transition-state theory on optB88-vdW//r2SCAN+rVV10 run on bare W(110), reaction HfCp(NMe2)3 → Hf(C5H5)(NMe2)2* + NMe2* (HfCp(NMe2)3 = (cyclopentadienyl)tris(dimethylamido)hafnium) at a full inhibitor layer of thiophene (bound by thiophene → C4H4S*; 2.7 per nm²), 1.48 nm² cell, gas at 10 Pa (remark: not checked against measurements; other bonds change too; the product can fall back, so it assumes a further step that takes 1 s; with estimated vibrations) finished: log10(net TOF / s⁻¹) at 150 °C, without competing reactions = -9.1, log10(net TOF / s⁻¹) at 250 °C, without competing reactions = -10.1, log10(net TOF / s⁻¹) at 350 °C, without competing reactions = -11.6
r2SCAN ΔSCF on r2SCAN+rVV10 geometries run on dimerized Si(100) (2×1) fully covered by OH/H pairs, one per dimer, with the OH groups in line along one side of the row, N atom (in C12H33HfN4; bonded to 2 C and Hf; accepting an H bond from O; one of 3 alike) of reacted Hf(NEtMe)4 (turned into C12H33HfN4 (with H from the slab, on O)), 0.42 nm⁻² coverage (remark: its lab check passed, but had no case like this; other products may be lower) finished: BE(N 1s) relative to E_vac of the surface prior to adsorption (single-line experimental calibration) = 402.04 eV
r2SCAN meta-GGA run on O at the coincidence interface of Ir(111) with Ti-terminated TiN(111), one solute atom per 1.02 nm², matched at 16:13 surface cells, rotated by 13.9°, TiN strained by 0.8% and 0.8% (remark: not checked against measurements; an idealized interface, with no sites tried inside the TiN; the conductor would break within itself first) finished: surface segregation energy E_seg^surf relative to substitution in bulk Ir, solute on the Ir fracture surface (negative if bound) = -3.75 eV
r2SCAN meta-GGA run on amorphous InGaZnO4 of low density (5.24 g/cm³), O atom (bonded to 1 In, 2 Ga and 1 Zn; 2.87 Å from the defect) at an O vacancy holding one H (charge -1; as H on metal; the missing O was bonded to 2 In and 1 Ga; nearest metals In at 1.6 Å, In at 2.0 Å, In at 2.9 Å, In at 3.5 Å and Ga at 3.5 Å) (remark: not checked against measurements; a learned potential made the glass; metals trap two of the electrons, and in HSE06 such forms are almost never as stable as charge +1; without the cell's charged background, about 0.2 eV higher per unit of positive charge; with the core hole its sign may differ) finished: O 1s XPS binding energy shift (initial-state approximation) referenced to the mean of all O sites in the defect-free film = 0.47 eV, ΔEB(O 1s, initial state) with respect to the same site in the defect-free cell = -0.09 eV
r2SCAN+rVV10 run on 4H-SiC(0001), with one H on each top Si atom, after replacing 1.0 H per nm² by F, reaction H(surface) + HF(g) → F(surface) + H2(g), 0.98 nm² cell (remark: this method missed its lab check on metals; on the hexagonally stacked one of this polytype's two terraces) finished: mean differential reaction energy over the range from zero to this coverage = -1.41 eV
ωB97M-V//ωB97X-D3(BJ) run on reaction Y(SH)2(g) + e⁻ → Y(SH)(g) + SH⁻(g) (remark: not checked against measurements) finished: thermochemical reaction threshold ΔE(0 K) = 1.26 eV
r2SCAN meta-GGA run on t-ZrO2:Ba (P42/nmc) with 3.12% Ba on the cation sublattice and 1.56% charge-compensating V_O on the O sublattice, in-plane lattice fixed to the polar phase's (001) plane at +1% biaxial strain, most stable orientation of this phase, one Zr31BaO63 special quasirandom structure (remark: the same calculation in r2SCAN+rVV10 missed its lab check; the tetragonal cell is distorted, and is tetragonal only on average) finished: energy relative to the polar orthorhombic Pca2_1 film = 26.9 meV per formula unit
harmonic transition-state theory on rev-vdW-DF2 run on SiCl2F* dissociation to SiClF* and Cl* on NiSi(010) with mixed Ni/Si termination (indexed with b < a < c) (remark: this method missed its lab check on barriers) finished: base-10 logarithm of the forward reaction rate constant in s⁻¹ at 200 °C = 11.5, base-10 logarithm of the forward reaction rate constant in s⁻¹ at 300 °C = 11.6, base-10 logarithm of the forward reaction rate constant in s⁻¹ at 400 °C = 11.7, log10 of the reverse rate constant in s⁻¹ at 300 °C, per site at unit coverages = 6.0